Boltzmann transport in two models of scattering (r2SCAN's bands fitted to HSE06's, with spin-orbit coupling) run on Sb3 Sc1 Te6 (space group No. 166), temperature: 900, bands: hse06, doping: 19 finished: two-signed thermopower at 900 K = 183 μV/K
r2SCAN+rVV10 run on La5Zn2O2 (space group Ima2) finished: calculated band gap = 0.00 eV
G0W0 with spin-orbit coupling run on ordered Mg0.5Zn0.5S (space group No. 115) finished: calculated band gap = 4.51 eV
isotropic Eliashberg theory in r2SCAN run on C3 Nb4 (space group No. 12), spin-orbit: if heavy finished: isotropic Eliashberg T_c = 1.1 K [observed: NbC0.75 (alloy, NaCl type, Fm-3m): superconducting temperature = 1 K]
the Boltzmann equation for a metal (on r2SCAN's electron-phonon coupling, with PBEsol's spin-orbit correction) run on C3 Mo2 Ta2 (space group No. 12) finished: electron mean free path λ at 300 K (r2SCAN, with any SOC correction) = 3.2 nm, electron-phonon resistivity ρ_e-ph at T = 300 K = 49.61 μΩ·cm, 300 K resistivity of 8-nm-wide square nanowires from r2SCAN, corrected for spin-orbit interaction where applicable = 59.5 μΩ·cm, Drude relaxation time at 300 K (r2SCAN, with any spin-orbit correction) = 6.4 fs, resistivity along the most resistive direction divided by that along the least resistive (r²SCAN, any spin-orbit correction included) = 1.35, lowest principal value of ρ_e-ph at 300 K from r2SCAN with any correction for spin-orbit interaction = 44.34 μΩ·cm
Boltzmann equation in r2SCAN+U run on La2 Mn1 O6 Zr1 (space group No. 14) finished: proportion of κ_lat due to intermode phonon tunnelling at 300 K (Boltzmann transport, r²SCAN+U) = 17.00 %, mean relative phonon linewidth at 300 K (r2SCAN+U) = 3.7 %
DFT (PBEsol) run on α-tungsten monoboride(105) finished: surface energy σ = 3.15 J/m2
hybrid DFT (HSE06) run on Ag2 O4 Si1 Zn1 (space group No. 7) finished: heat of formation = -1.52 eV per atom